Calculated properties

* BiSc4N3 [P63/mmc]: r²SCAN mean Bader charge (Bi) -0.98 e, mean Bader charge (Sc) 1.71 e, mean Bader charge (N) -1.96 e
* orthorhombic Ca4ZnGa3 [Pmm2]: r²SCAN mean Bader charge (Ca) 1.33 e, mean Bader charge (Zn) -1.19 e, mean Bader charge (Ga) -1.37 e
* Ca2Au4Al3Ge [P-4m2]: r²SCAN mean Bader charge (Ca) 1.45 e, mean Bader charge (Au) -1.96 e, mean Bader charge (Al) 1.66 e, mean Bader charge (Ge) 0.00 e
* monoclinic Cs2CeY2S6 [C2/m]: r²SCAN+rVV10 mean Bader charge (Cs) 0.82 e, mean Bader charge (Ce) 1.98 e, mean Bader charge (Y) 2.03 e, mean Bader charge (S) -1.28 e
* orthorhombic NiIrGe2 [Pmn2_1]: r²SCAN mean Bader charge (Ni) -0.03 e, mean Bader charge (Ir) -0.79 e, mean Bader charge (Ge) 0.41 e
* tetragonal Nb6MnRu [I4/mmm]: r²SCAN mean Bader charge (Nb) 0.28 e, mean Bader charge (Mn) -0.24 e, mean Bader charge (Ru) -1.44 e
* LaYPtGa [Amm2]: r²SCAN mean Bader charge (La) 1.33 e, mean Bader charge (Y) 1.63 e, mean Bader charge (Pt) -1.96 e, mean Bader charge (Ga) -1.01 e
* monoclinic CH3NH3SnCl3 [Pm]: r²SCAN+rVV10 mean Bader charge (N) -1.11 e, mean Bader charge (H) 0.28 e, mean Bader charge (Sn) 1.31 e, mean Bader charge (C) 0.26 e, mean Bader charge (Cl) -0.71 e
* monoclinic LiTeF5 [Cc]: r²SCAN mean Bader charge (Li) 0.92 e, mean Bader charge (Te) 2.79 e, mean Bader charge (F) -0.74 e
* hexagonal Ba3Sr3InGa2 [P-62m]: r²SCAN mean Bader charge (Ba) 1.04 e, mean Bader charge (Sr) 1.15 e, mean Bader charge (In) -2.56 e, mean Bader charge (Ga) -2.01 e
* orthorhombic La3RuSb [Pnma]: r²SCAN+rVV10 mean Bader charge (La) 1.18 e, mean Bader charge (Ru) -1.84 e, mean Bader charge (Sb) -1.69 e
* Ga2SiSe [I-42d]: r²SCAN mean Bader charge (Ga) 0.51 e, mean Bader charge (Si) -0.20 e, mean Bader charge (Se) -0.82 e
* monoclinic ordered Bi2Te2.5S0.5 [Cm]: r²SCAN+rVV10 mean Bader charge (Bi) 0.86 e, mean Bader charge (Te) -0.52 e, mean Bader charge (S) -0.84 e
* orthorhombic RhBi [Pnma]: r²SCAN mean Bader charge (Rh) -0.43 e, mean Bader charge (Bi) 0.43 e
* ScGa2MoO6 [C2/c]: r²SCAN+U mean Bader charge (Sc) 2.11 e, mean Bader charge (Ga) 1.94 e, mean Bader charge (Mo) 2.00 e, mean Bader charge (O) -1.33 e
* monoclinic CsBe2P3O10 [C2/c]: r²SCAN mean Bader charge (Cs) 0.93 e, mean Bader charge (Be) 1.78 e, mean Bader charge (P) 3.89 e, mean Bader charge (O) -1.61 e
* Zr4IrPd [Cmmm]: r²SCAN mean Bader charge (Ir) -2.11 e, mean Bader charge (Pd) -1.35 e
* trigonal SrMg2CrH8 [P-3m1]: r²SCAN mean Bader charge (Sr) 1.55 e, mean Bader charge (Mg) 1.66 e, mean Bader charge (Cr) 0.75 e, mean Bader charge (H) -0.70 e
* rhombohedral Y3CoNi8 [R-3m]: r²SCAN mean Bader charge (Y) 1.57 e, mean Bader charge (Co) -0.55 e, mean Bader charge (Ni) -0.52 e
* orthorhombic BaAu5In2 [Immm]: r²SCAN mean Bader charge (Ba) 1.39 e, mean Bader charge (Au) -0.56 e, mean Bader charge (In) 0.70 e
* tetragonal YPt7Ge2 [I4/mmm]: r²SCAN mean Bader charge (Y) 1.82 e, mean Bader charge (Pt) -0.50 e, mean Bader charge (Ge) 0.85 e
* C37H18Cl12O6P2 [R3]: r²SCAN+rVV10 mean Bader charge (C) 0.06 e, mean Bader charge (H) 0.08 e, mean Bader charge (P) 3.27 e, mean Bader charge (O) -1.32 e, mean Bader charge (Cl) -0.20 e
* La6Rh2C [P21/c]: r²SCAN mean Bader charge (La) 1.03 e, mean Bader charge (Rh) -2.04 e, mean Bader charge (C) -1.94 e
* tetragonal Ba2Bi4Sb [I4/mmm]: r²SCAN+rVV10 mean Bader charge (Ba) 1.22 e, mean Bader charge (Bi) -0.46 e, mean Bader charge (Sb) -0.60 e
* monoclinic Ag2SbCl8 [C2/m]: r²SCAN+rVV10 mean Bader charge (Ag) 0.72 e, mean Bader charge (Sb) 2.28 e, mean Bader charge (Cl) -0.46 e
* cubic LaScMgGa [F-43m]: r²SCAN mean Bader charge (La) 0.85 e, mean Bader charge (Sc) 1.21 e, mean Bader charge (Mg) -0.02 e, mean Bader charge (Ga) -2.04 e
* rhombohedral CeMgPN [R-3m]: r²SCAN mean Bader charge (Ce) 1.99 e, mean Bader charge (Mg) 1.61 e, mean Bader charge (P) -2.12 e, mean Bader charge (N) -1.47 e
* monoclinic Sc2HfNb3N6 [C2/m]: r²SCAN mean Bader charge (Sc) 1.79 e, mean Bader charge (Hf) 2.24 e, mean Bader charge (Nb) 1.79 e, mean Bader charge (N) -1.86 e
* monoclinic C10H6CdN10O6 [C2/c]: r²SCAN+rVV10 mean Bader charge (Cd) 1.37 e, mean Bader charge (C) 0.70 e, mean Bader charge (O) -0.57 e, mean Bader charge (N) -0.57 e, mean Bader charge (H) 0.12 e
* monoclinic CrSnF4 [C2/c]: r²SCAN+U mean Bader charge (Cr) 1.59 e, mean Bader charge (Sn) 1.68 e, mean Bader charge (F) -0.82 e
* SrAu3 [Pnma]: r²SCAN mean Bader charge (Sr) 1.47 e, mean Bader charge (Au) -0.49 e
* Mn4GaSnC2 [P-6m2]: r²SCAN mean Bader charge (Mn) 0.86 e, mean Bader charge (Ga) -0.30 e, mean Bader charge (Sn) -0.33 e, mean Bader charge (C) -1.41 e